Q: What does harmonic transition-state theory on r2SCAN+rVV10//rev-vdW-DF2 give for the reaction Mo(EtCp)* → Mo(cyclo[C(CH2CH2)CHCHCHCH])* + H* on Mo(110) (remark: the same calculation in rev-vdW-DF2 missed its lab check on barriers)?
A: The lg(k_fwd/s⁻¹) at 200 °C is 6.1, the lg(k_fwd/s⁻¹) at 300 °C is 7.2, the lg(k_fwd/s⁻¹) at 400 °C is 8.0 and the log10 k_b (s⁻¹ per site, unit coverages) at 300 °C is 1.7.

Task: estimate the harmonic transition-state theory on optB88-vdW//rev-vdW-DF2 result for the reaction Ru(chd)(CO)* → Ru(chd)* + CO* on Ru(0001) (chd: 1,3-cyclohexadiene) (remark: the same calculation in rev-vdW-DF2 missed its lab check on barriers).
Answer: lg(k_fwd/s⁻¹) at 200 °C 10.0, lg(k_fwd/s⁻¹) at 300 °C 10.7, lg(k_fwd/s⁻¹) at 400 °C 11.3 and log10 k_b (s⁻¹ per site, unit coverages) at 300 °C 8.6

Q: What does harmonic transition-state theory on rev-vdW-DF2 give for the reaction Co(Me-amd)2* → Co(Me-amd)* + Me-amd* on Si-terminated CoSi2(111) (Me-amd: N,N'-dimethylacetamidinate) (remark: this method missed its lab check on barriers; no saddle, as the path falls straight to the products)?
A: The lg(k_fwd/s⁻¹) at 200 °C is 11.2, the lg(k_fwd/s⁻¹) at 300 °C is 11.4, the lg(k_fwd/s⁻¹) at 400 °C is 11.4, the log10 k_b (s⁻¹ per site, unit coverages) at 300 °C is 1.9 and the log10 of the reactive uptake coefficient per gas-surface collision at T = 300 °C is 0.0.

Q: What does harmonic transition-state theory on RPBE//rev-vdW-DF2 give for loss of a C atom from CH₂C* to the Al/Sc-terminated Al₃Sc(111) surface, leaving CH₂* + C*?
A: The lg(k_fwd/s⁻¹) at 200 °C is -6.7, the lg(k_fwd/s⁻¹) at 300 °C is -3.2 and the lg(k_fwd/s⁻¹) at 400 °C is -0.8.

Q: What does harmonic transition-state theory on optB88-vdW//rev-vdW-DF2 give for the elementary step BCl₂* + * → BCl* + Cl* on Co(0001) (remark: the same calculation in rev-vdW-DF2 missed its lab check on barriers; the saddle has no imaginary mode on a rigid slab; the saddle is mainly another motion than the bond's breaking)?
A: The lg(k_fwd/s⁻¹) at 200 °C is 12.1, the lg(k_fwd/s⁻¹) at 300 °C is 12.1, the lg(k_fwd/s⁻¹) at 400 °C is 12.2 and the log10 k_b (s⁻¹ per site, unit coverages) at 300 °C is 3.9.

Task: estimate the harmonic transition-state theory on optB88-vdW//rev-vdW-DF2 result for the surface reaction Mo(NH₂)F₃(ads) → Mo(NH₂)F₂(ads) + F(ads) on the Mo/N-terminated (001) plane of β-Mo₂N (remark: the same calculation in rev-vdW-DF2 missed its lab check on barriers; an earlier saddle may be higher).
Answer: lg(k_fwd/s⁻¹) at 200 °C 3.8, lg(k_fwd/s⁻¹) at 300 °C 5.5, lg(k_fwd/s⁻¹) at 400 °C 6.7 and log10 k_b (s⁻¹ per site, unit coverages) at 300 °C 8.3

Task: estimate the harmonic transition-state theory on RPBE//rev-vdW-DF2 result for CHCHCHCHCHCHCHCH* + O* → CHCHCHCHCHCHCCH* + OH* on Cu(111).
Answer: log10(k_f/s⁻¹) at 200 °C, per site at unit coverages 1.8, log10(k_f/s⁻¹) at 300 °C, per site at unit coverages 3.9, log10(k_f/s⁻¹) at 400 °C, per site at unit coverages 5.3 and log10 k_b (s⁻¹ per site, unit coverages) at 300 °C 2.3

Q: What does harmonic transition-state theory on r2SCAN+rVV10//rev-vdW-DF2 give for SiBrCl₃* → SiCl₃* + Br* on the Si-terminated Mo₃Si(110) surface (remark: the same calculation in rev-vdW-DF2 missed its lab check on barriers; an adsorbed state has a lower form, perhaps behind a barrier; DFT didn't follow the whole path)?
A: The lg(k_fwd/s⁻¹) at 200 °C is 9.5, the lg(k_fwd/s⁻¹) at 300 °C is 10.0 and the lg(k_fwd/s⁻¹) at 400 °C is 10.3.

Q: What does harmonic transition-state theory on RPBE//rev-vdW-DF2 give for the decomposition of chemisorbed or physisorbed SiF₄ to surface-bound SiF₃ and F on Ni/Si-terminated NiSi(111)?
A: The lg(k_fwd/s⁻¹) at 200 °C is 2.1, the lg(k_fwd/s⁻¹) at 300 °C is 3.8, the lg(k_fwd/s⁻¹) at 400 °C is 4.9, the log10 k_b (s⁻¹ per site, unit coverages) at 300 °C is -3.8 and the log10 of the reactive uptake coefficient per gas-surface collision at T = 300 °C is -12.1.

Q: What does harmonic transition-state theory on r2SCAN+rVV10//rev-vdW-DF2 give for Ta(NH)Cl(a) + H(a) → Ta(NH)(a) + HCl(a) on an ε-TaN(101̄1) slab terminated by N atoms (remark: the same calculation in rev-vdW-DF2 missed its lab check on barriers; freeing the products takes more than this barrier; probably too high; only an estimate, as no saddle converged; a reactant or product has no intact minimum)?
A: The log10(k_f/s⁻¹) at 200 °C, per site at unit coverages is -20.2, the log10(k_f/s⁻¹) at 300 °C, per site at unit coverages is -14.2 and the log10(k_f/s⁻¹) at 400 °C, per site at unit coverages is -10.1.

Q: What does harmonic transition-state theory on optB88-vdW//rev-vdW-DF2 give for the decomposition of chemisorbed or physisorbed HCO to surface-bound CH and O on Al/Rh-terminated RhAl(110) (remark: the same calculation in rev-vdW-DF2 missed its lab check on barriers)?
A: The lg(k_fwd/s⁻¹) at 200 °C is 1.7, the lg(k_fwd/s⁻¹) at 300 °C is 3.7, the lg(k_fwd/s⁻¹) at 400 °C is 5.0 and the log10 k_b (s⁻¹ per site, unit coverages) at 300 °C is 0.8.

Task: estimate the harmonic transition-state theory on RPBE//rev-vdW-DF2 result for C₂H₄* + O* → CH₂CH* + OH* on Rh(211).
Answer: log10(k_f/s⁻¹) at 200 °C, per site at unit coverages -2.9, log10(k_f/s⁻¹) at 300 °C, per site at unit coverages -0.2, log10(k_f/s⁻¹) at 400 °C, per site at unit coverages 1.6 and log10 k_b (s⁻¹ per site, unit coverages) at 300 °C -1.1

Task: estimate the harmonic transition-state theory on RPBE//rev-vdW-DF2 result for MoOCl₂* → MoCl₂* + O* on the Si-terminated (101̄1) surface of hexagonal MoSi₂.
Answer: lg(k_fwd/s⁻¹) at 200 °C 3.2, lg(k_fwd/s⁻¹) at 300 °C 4.9 and lg(k_fwd/s⁻¹) at 400 °C 6.1

Q: What does harmonic transition-state theory on r2SCAN+rVV10//rev-vdW-DF2 give for the reaction Cu(acac)2* → Cu(CH3C(O)CHC(CH2)O)(acac)* + H* on Al-terminated θ-CuAl2(001) precovered with 5.5 C2H5 per nm² (1.83 nm² cell, acac: acetylacetonate) (remark: the same calculation in rev-vdW-DF2 missed its lab check on clean surfaces' barriers; the surface itself rearranges; it may split as it lands; the layer rearranges into a higher form than its reference, and a lower one may exist; may be too fast, as any rise to the separated fragments isn't counted)?
A: The lg(k_fwd/s⁻¹) at 200 °C is -1.3, the lg(k_fwd/s⁻¹) at 300 °C is 0.5 and the lg(k_fwd/s⁻¹) at 400 °C is 1.7.

Q: What does harmonic transition-state theory on RPBE//rev-vdW-DF2 give for the reaction cyclo[C(CH)CHCHCHCH]* → cyclo[C(C)CHCHCHCH]* + H* on Ir(111)?
A: The lg(k_fwd/s⁻¹) at 200 °C is 7.1, the lg(k_fwd/s⁻¹) at 300 °C is 8.2, the lg(k_fwd/s⁻¹) at 400 °C is 9.0 and the log10 k_b (s⁻¹ per site, unit coverages) at 300 °C is 7.7.

Task: estimate the harmonic transition-state theory on r2SCAN+rVV10//rev-vdW-DF2 result for I abstraction from adsorbed cyclo[CH(SiI₃)CHCHCHCH] giving adsorbed cyclo[CH(SiI₂)CHCHCHCH] and adsorbed I on Si-terminated C54-TiSi₂(111) (remark: the same calculation in rev-vdW-DF2 missed its lab check on barriers; the barrier may be too low, as DFT didn't follow the whole path).
Answer: lg(k_fwd/s⁻¹) at 200 °C 4.7, lg(k_fwd/s⁻¹) at 300 °C 6.4, lg(k_fwd/s⁻¹) at 400 °C 7.6, log10 k_b (s⁻¹ per site, unit coverages) at 300 °C -3.2 and log10 of the reactive uptake coefficient per gas-surface collision at T = 300 °C -5.2

Task: estimate the harmonic transition-state theory on r2SCAN+rVV10//rev-vdW-DF2 result for the reaction Me-amd* → CH3CNCH3* + CH3N* on Si-terminated IrSi(011) (axes b < a < c) (Me-amd: N,N'-dimethylacetamidinate) (remark: the same calculation in rev-vdW-DF2 missed its lab check on barriers).
Answer: lg(k_fwd/s⁻¹) at 200 °C 5.0, lg(k_fwd/s⁻¹) at 300 °C 6.4, lg(k_fwd/s⁻¹) at 400 °C 7.3 and log10 k_b (s⁻¹ per site, unit coverages) at 300 °C 9.7

Q: What does harmonic transition-state theory on optB88-vdW//rev-vdW-DF2 give for the elementary step CH₃* → CH₂* + H* on the Si-terminated (011) surface of MnP-type RhSi (axes b < a < c) (remark: the same calculation in rev-vdW-DF2 missed its lab check on barriers)?
A: The lg(k_fwd/s⁻¹) at 200 °C is -0.9, the lg(k_fwd/s⁻¹) at 300 °C is 1.3, the lg(k_fwd/s⁻¹) at 400 °C is 2.9 and the log10 k_b (s⁻¹ per site, unit coverages) at 300 °C is 8.7.

Q: What does harmonic transition-state theory on RPBE//rev-vdW-DF2 give for the AlH(CH₃)₂ + RuCl₂(CO)₃ → AlH(CH₃)₂Cl + RuCl(CO)₃ reaction with all species adsorbed on Al-terminated RuAl(100) (remark: close to its periodic image, so may depend on the cell's size; only an estimate, as no saddle converged)?
A: The log10(k_f/s⁻¹) at 200 °C, per site at unit coverages is 9.2, the log10(k_f/s⁻¹) at 300 °C, per site at unit coverages is 9.9, the log10(k_f/s⁻¹) at 400 °C, per site at unit coverages is 10.4 and the log10 k_b (s⁻¹ per site, unit coverages) at 300 °C is 7.5.

Q: What does harmonic transition-state theory on r2SCAN+rVV10//rev-vdW-DF2 give for the CH₂CH* fragmentation step giving CH₂* + CH* on a CoSi(100) slab with an Co/Si mixed termination (remark: the same calculation in rev-vdW-DF2 missed its lab check on barriers; the slab's lower magnetic state isn't used)?
A: The lg(k_fwd/s⁻¹) at 200 °C is -3.7, the lg(k_fwd/s⁻¹) at 300 °C is -0.8, the lg(k_fwd/s⁻¹) at 400 °C is 1.3 and the log10 k_b (s⁻¹ per site, unit coverages) at 300 °C is 3.8.

Q: What does harmonic transition-state theory on r2SCAN+rVV10//rev-vdW-DF2 give for the reaction AlH3(N(CH3)3)* → AlH2(N(CH3)3)* + H* on Al/Ni-terminated NiAl(110) precovered with 2.4 acac per nm² (1.64 nm² cell, acac: acetylacetonate) (remark: the same calculation in rev-vdW-DF2 missed its lab check on clean surfaces' barriers; may be too fast, as any rise to the separated fragments isn't counted)?
A: The lg(k_fwd/s⁻¹) at 200 °C is 11.2, the lg(k_fwd/s⁻¹) at 300 °C is 11.6, the lg(k_fwd/s⁻¹) at 400 °C is 11.9 and the common logarithm of the reaction probability per surface collision from the gas phase at 300 °C, layer blocking not included is 0.0.

Q: What does harmonic transition-state theory on RPBE//rev-vdW-DF2 give for the reaction Al(dmap)(CH3)* → Al(CH3)* + dmap* on Ni(111) (dmap: 1-dimethylamino-2-propoxide)?
A: The lg(k_fwd/s⁻¹) at 200 °C is -1.6, the lg(k_fwd/s⁻¹) at 300 °C is 0.9, the lg(k_fwd/s⁻¹) at 400 °C is 2.6 and the log10 k_b (s⁻¹ per site, unit coverages) at 300 °C is 6.1.

Q: What does harmonic transition-state theory on RPBE//rev-vdW-DF2 give for the reaction Ti(CH3CH(CH3)O)(NH3)* → Ti(CH3CH(CH3)O)(NH2)* + H* on N/Ti-terminated TiN(100) (remark: the barrier may be too low, as DFT didn't follow the whole path)?
A: The lg(k_fwd/s⁻¹) at 200 °C is 9.8, the lg(k_fwd/s⁻¹) at 300 °C is 10.3, the lg(k_fwd/s⁻¹) at 400 °C is 10.6 and the log10 k_b (s⁻¹ per site, unit coverages) at 300 °C is 3.0.

Task: estimate the harmonic transition-state theory on RPBE//rev-vdW-DF2 result for the reaction Ti(N(CH3)2)2* + H* → Ti(N(CH3)2)* + HN(CH3)2* on Si-terminated TiSi(210) (axes b < c < a) (remark: a lower minimum lies just before the saddle; only an estimate, as no saddle converged).
Answer: log10(k_f/s⁻¹) at 200 °C, per site at unit coverages 1.2, log10(k_f/s⁻¹) at 300 °C, per site at unit coverages 3.3 and log10(k_f/s⁻¹) at 400 °C, per site at unit coverages 4.8

Q: What does harmonic transition-state theory on rev-vdW-DF2 give for the reaction Al(C2H5)2Cl* → Al(C2H5)2* + Cl* on Al-terminated γ-TiAl(110) (remark: this method missed its lab check on barriers; a reactant or product has no intact minimum)?
A: The lg(k_fwd/s⁻¹) at 200 °C is 10.3, the lg(k_fwd/s⁻¹) at 300 °C is 10.7, the lg(k_fwd/s⁻¹) at 400 °C is 10.9 and the log10 of the reactive uptake coefficient per gas-surface collision at T = 300 °C is 0.0.